Simulation summary

DFT (r2SCAN) gives a (100)-oriented K2CdSnS4 surface (space group #5) (17.7 Å film) a calculated band gap of 2.27 eV. As measured, bulk K2CdSnS4 (monoclinic) has a band gap of 2.2 eV. EV93 predicts that a (100)-oriented Zr3GeO surface (space group #63) (5.3 Å film) has an electronic density of states near the Fermi level (within about 0.2 eV) of 0.609 states/eV per atom. DFT-PBEsol gives a (100)-oriented K2HOCl surface (space group #11) (12.1 Å film) a valence band maximum below the vacuum level of 4.44 eV. DFT-PBEsol gives a (100)-oriented Ni7Ge2Si surface (space group #139) (5.4 Å film) an electronic density of states near the Fermi level (within about 0.2 eV) of 0.654 states/eV per atom. rVV10 predicts that Ca(Mo) in γ-molybdenum monocarbide (1 in 18) (remark: doubtful: it includes the strain energy of another functional's geometry) has an energy of substitution of 4.49 eV. hybrid DFT (HSE06) predicts that Hf(Lu) in LuCuO2 (space group #166) (1 in 7) (remark: doubtful: it includes the strain energy of another functional's geometry) has an energy of substitution of 2.20 eV. DFT-PBEsol predicts that a (100)-oriented Ag2GaAl6 surface (space group #12) (4.2 Å film) has a workfunction of 4.40 eV. rev-vdW-DF2 gives FeSnPb2O6 (space group #146) (remark: doubtful: it includes the strain energy of another functional's geometry) a formation energy from the elements of -1.42 eV per atom. rev-vdW-DF2 predicts that a neutral Ru vacancy (next to 4 Al and 4 Nb) in TiNb2Ru6Al3 (space group I4/mmm) (24-atom cell) has an electronic density of states near the Fermi level (within about 0.4 eV) of 0.408 states/eV per atom. DFT (r2SCAN) predicts that the (110) surface of Li2ZnGeO4 (space group Pmn21) (8.2 Å film) has a valence band maximum below the vacuum level of 6.28 eV. DFT-PBEsol gives neutral In(Sc) in ScPd5In4 (space group #123) (40-atom cell, from the pure elements) an E_f of 0.65 eV. DFT (r2SCAN) gives a neutral Rh vacancy in Sc2RhZn (space group Fm-3m) (32-atom cell) an average displacement of first-nearest-neighbor atoms away from the defect site of -0.012 Å and a maximum displacement of a host atom from its unrelaxed position of 0.036 Å. PET-OMat-S (machine-learned potential) gives a (010)-oriented Sc7Rh2Se2 surface (space group #44) (7.0 Å film) an E_surf of 1.65 J/m^2. DFT (r2SCAN) gives Cs4Li3AgTi2Te8 (space group #5) a calculated band gap of 1.53 eV. DFT-PBEsol gives La3Ni2N3P2 (space group #139) (remark: without LO-TO splitting) a top zone-centre optical mode of 795 cm-1. DFT (r2SCAN) predicts that the (11-20) surface of RbY2TlS4 (space group P-6m2) (6.0 Å film) has a calculated smallest valence-to-conduction band gap at the same k-point of 2.208 eV. DFT (r2SCAN) gives a neutral Zn-on-As antisite (7-fold site) in SrCaZn2As3 (space group P-1) (28-atom cell, from the pure elements) an E_f of 2.68 eV. SCAN+rVV10 predicts that neutral V(Y) in Y3Fe4Ga4 (space group #121) (33-atom cell, from the pure elements) (remark: doubtful: it includes the strain energy of another functional's geometry) has an E_f of 2.57 eV. DFT (r2SCAN) gives Sr(La) in LaYBi (space group #139) (1 in 10) an energy of substitution of 0.64 eV. DFT-PBEsol predicts that a substitutional vanadium impurity at the Ag site in L1₂-ordered Pt3Ag (1 in 8) has an electronic density of states near the Fermi level (within about 0.4 eV) of 0.905 states/eV per atom. MACE-MPA-0 (machine-learned potential) gives the (010) surface of In2Al3PAs4 (space group Cm) (4.1 Å film) an E_surf of 0.51 J/m^2. rev-vdW-DF2 predicts that a sheet of AgPbI3 (space group Cmc21) (2 layers) has a valence band maximum below the vacuum level of 6.26 eV. DFT-PBEsol gives As substituting for Si in Ta3Si2 (space group P4/mbm) (1 in 12) an electronic density of states near the Fermi level (within about 0.4 eV) of 0.547 states/eV per atom. DFT (r2SCAN) gives CaTi2O5 (space group #2) (remark: doubtful) a conduction-band effective mass of 1.34 mₑ. SCAN+rVV10 gives a (100)-oriented BeZnS2 surface (space group #33) (9.3 Å film) a calculated smallest valence-to-conduction band gap at the same k-point of 3.631 eV. DFT (r2SCAN) predicts that a (100)-oriented NbSiSb surface (space group #129) (7.3 Å film) has a workfunction of 4.34 eV. DFT-PBEsol gives Sn(Ga) in GaBPAs (space group #160) (under -1.2% of biaxial strain in the (0001) plane (on the ordered crystal's own axes), 1 in 7) (remark: doubtful) an energy of substitution of 1.88 eV. hybrid DFT (HSE06) predicts that a (100)-oriented film of BaMnFeP2 (about 8 Å thick, with V for the outermost Mn) has a magnetic moment per atom of 1.10 μB/atom. hybrid DFT (HSE06) gives Na(Sr) in SrCaGa4 (space group #216) (12.5% Na) (remark: doubtful: the k-mesh, or the interpolation on it, may be too coarse) an electronic density of states near the Fermi level (within about 0.4 eV) of 0.464 states/eV per atom. SG4 predicts that CaCu2GeS4 (space group #121) has an orientationally averaged effective hole mass (harmonic average) of 0.852 mₑ. r²SCAN+D3(BJ) predicts that neutral V(Se) in TiSnS2Se2 (space group #164) (54-atom cell) has a calculated maximum gap around the Fermi energy of 0.260 eV and a calculated ε(lowest unoccupied) − ε(highest occupied) of 0.000 eV. DFT (r2SCAN) gives Zn(Al) in LaRhAl4Si2 (space group #123) (1 in 16) an a of 4.235 Å, a c of 8.087 Å, a mean distance between the dopant and its 9 nearest neighbours of 2.767 Å and a relative variation of the volume per atom of -0.092 %.